Computed values

Crystal	System	Theory	Remark	E^f (q = 0) [eV]	E^f (q = -1) [eV]	E^f (q = -2) [eV]
a Si vacancy near the interface of HfSiO4 on Si(001)	0.4 Å into the Si from interface 1, the upper (001) face of Si against HfSiO4, at a site bonded to 2 O + 2 Si, Fermi level at the VBM of Si, against Si	HSE06	one site in one model; includes a wider rearrangement of the stack; not converged with the cell's size; not checked against measurements	2.24	3.79	4.65